NiTe, (10-10)-oriented film, about 14 Å thick, with Se for the outermost Te | DFT-PBEsol | average nearest-neighbor distance 2.553 Å | thickness t measured between outermost atomic centres 11.94 Å | distance from a substituted site to the nearest host atom in the film 2.537 Å
Bi2S3 (R-3m), freestanding sheet, 3 layers | r2SCAN+D3(BJ) | average nearest-neighbor distance 2.773 Å | thickness t measured between outermost atomic centres 25.35 Å | average spacing between adjacent layers 9.376 Å
Ga2TeSe (R3m), freestanding sheet, 2 layers | PBE+D3(BJ) | average nearest-neighbor distance 2.513 Å | thickness t measured between outermost atomic centres 13.03 Å | average spacing between adjacent layers 8.124 Å
hcp Rh (0001) surface (P63/mmc), 8.7 Å film | DFT-PBEsol | average nearest-neighbor distance 2.648 Å | extent of the slab's atomic coordinates along the surface normal 6.440 Å | closest atom–atom distance 2.648 Å
fluorite-type CoSi2 (Fm-3m), (110) surface, 5.7 Å film | DFT-PBE | average nearest-neighbor distance 2.298 Å | extent of the slab's atomic coordinates along the surface normal 3.811 Å | closest atom–atom distance 2.282 Å
MnSn2 (I4/mcm), (101) surface, 4.1 Å film | DFT-PBEsol | average nearest-neighbor distance 2.629 Å | extent of the slab's atomic coordinates along the surface normal 2.770 Å | closest atom–atom distance 2.564 Å
Ce2NiSi3 (11-20) surface (P-6m2), 8.1 Å film | DFT-PBEsol | average nearest-neighbor distance 2.483 Å | extent of the slab's atomic coordinates along the surface normal 6.215 Å | closest atom–atom distance 2.279 Å
WRuO4 (100) surface (Cmmm), 6.8 Å film | DFT-PBEsol | average nearest-neighbor distance 1.897 Å | extent of the slab's atomic coordinates along the surface normal 6.698 Å | closest atom–atom distance 1.795 Å
Si2CGe (Pmn21), (100) surface, 4.9 Å film | DFT-PBEsol | average nearest-neighbor distance 2.000 Å | extent of the slab's atomic coordinates along the surface normal 4.491 Å | closest atom–atom distance 1.812 Å
AuCu2Sn (100) surface (Ama2), 4.4 Å film | DFT-PBE | average nearest-neighbor distance 2.663 Å | extent of the slab's atomic coordinates along the surface normal 2.437 Å | closest atom–atom distance 2.552 Å
orthorhombic LaInO3 (001) surface, 5.8 Å film | DFT-PBE | average nearest-neighbor distance 2.145 Å | extent of the slab's atomic coordinates along the surface normal 4.607 Å | closest atom–atom distance 2.046 Å
AlN (10-10) surface, 16.2 Å film | DFT-r2SCAN | average nearest-neighbor distance 1.852 Å | extent of the slab's atomic coordinates along the surface normal 14.24 Å | closest atom–atom distance 1.761 Å
TlGaSe2 (100) surface (I4/mcm), 7.8 Å film | DFT (LDA) | average nearest-neighbor distance 2.598 Å | extent of the slab's atomic coordinates along the surface normal 6.455 Å | closest atom–atom distance 2.389 Å
2H-TaS2 (P63/mmc), sheet, 1 layer | r2SCAN+D3(BJ) | average nearest-neighbor distance 2.469 Å | thickness t measured between outermost atomic centres 3.103 Å | unit-cell parameter a 3.326 Å
2H-SnS2 (P-3m1), sheet, 4 layers | PBE+D3(BJ) | average nearest-neighbor distance 2.580 Å | thickness t measured between outermost atomic centres 20.42 Å | average spacing between adjacent layers 5.821 Å
L21 Co2MnSi (110) surface, 7.9 Å film | DFT-PBEsol | average nearest-neighbor distance 2.349 Å | extent of the slab's atomic coordinates along the surface normal 6.114 Å | closest atom–atom distance 2.287 Å
tetragonal WSi2 (I4/mmm), (110) surface, 11.3 Å film | DFT-PBEsol | average nearest-neighbor distance 2.536 Å | extent of the slab's atomic coordinates along the surface normal 9.143 Å | closest atom–atom distance 2.495 Å
ScSnSe2I (I-4m2), (100) surface, 6.8 Å film | DFT-PBE | average nearest-neighbor distance 2.703 Å | extent of the slab's atomic coordinates along the surface normal 6.403 Å | closest atom–atom distance 2.476 Å
B33 HfNi (Cmcm), (010) surface, 9.7 Å film | DFT-PBEsol | average nearest-neighbor distance 2.597 Å | extent of the slab's atomic coordinates along the surface normal 7.425 Å | closest atom–atom distance 2.574 Å
alpha-quartz GeO2 (P3221), (0001) surface, 9.6 Å film | DFT-PBE | average nearest-neighbor distance 1.770 Å | extent of the slab's atomic coordinates along the surface normal 7.191 Å | closest atom–atom distance 1.763 Å
Pt3SSe5 (P31m), freestanding sheet, 2 layers | PBE+D3(BJ) | average nearest-neighbor distance 2.470 Å | thickness t measured between outermost atomic centres 7.617 Å | average spacing between adjacent layers 4.965 Å
orthorhombic PdSi (100) surface, 8.4 Å film | DFT-PBE | average nearest-neighbor distance 2.432 Å | extent of the slab's atomic coordinates along the surface normal 7.407 Å | closest atom–atom distance 2.390 Å
Ti2Sn2S7Se (Cm), freestanding sheet, 1 layer | PBE+D3(BJ) | average nearest-neighbor distance 2.471 Å | thickness t measured between outermost atomic centres 3.051 Å | unit-cell parameter a 6.278 Å | cell parameter along the b axis 7.028 Å
Al6As5P (10-10) surface (P31m), 12.1 Å film | DFT-PBE | average nearest-neighbor distance 2.426 Å | extent of the slab's atomic coordinates along the surface normal 10.47 Å | closest atom–atom distance 2.374 Å
K4HgP2 (R-3m), (11-20) surface, 11.2 Å film | DFT-PBEsol | average nearest-neighbor distance 2.831 Å | extent of the slab's atomic coordinates along the surface normal 8.527 Å | closest atom–atom distance 2.386 Å
ε-GaSe, freestanding sheet, 4 layers | PBE+D3(BJ) | average nearest-neighbor distance 2.461 Å | thickness t measured between outermost atomic centres 28.61 Å | average spacing between adjacent layers 7.935 Å
BVS4 (100) surface (I-4), 10.1 Å film | DFT-PBEsol | average nearest-neighbor distance 1.941 Å | extent of the slab's atomic coordinates along the surface normal 9.804 Å | closest atom–atom distance 1.800 Å
rutile-type IrO2 (100) surface, 6.7 Å film | DFT-PBEsol | average nearest-neighbor distance 1.941 Å | extent of the slab's atomic coordinates along the surface normal 6.473 Å | closest atom–atom distance 1.937 Å
tetragonal CsO2 (100) surface (I4/mmm), 6.7 Å film | DFT-PBE | average nearest-neighbor distance 1.896 Å | extent of the slab's atomic coordinates along the surface normal 4.346 Å | closest atom–atom distance 1.316 Å
1T-PtSe2, freestanding sheet, 4 layers | PBE+D3(BJ) | average nearest-neighbor distance 2.522 Å | thickness t measured between outermost atomic centres 17.22 Å | average spacing between adjacent layers 4.873 Å
Cu (Fm-3m), (110) surface, 5.1 Å film | DFT-PBEsol | average nearest-neighbor distance 2.458 Å | extent of the slab's atomic coordinates along the surface normal 3.603 Å | closest atom–atom distance 2.458 Å
MgAgN (010) surface (Pnma), 7.1 Å film | DFT-PBEsol | average nearest-neighbor distance 2.174 Å | extent of the slab's atomic coordinates along the surface normal 5.432 Å | closest atom–atom distance 2.120 Å